α-quartz O₂Si (P3₂21, trigonal), P-for-Si substitution paired with a F-for-O substitution, charge +1, spin 1/2, about C1 symmetry, nucleus: O with 2 Si at 1.62 Å, 2.77 Å from the atom with the most spin by HSE06 (remark: this charge is never the stable one) -> p contribution to the site's PAW-sphere spin magnetisation 0.050 electrons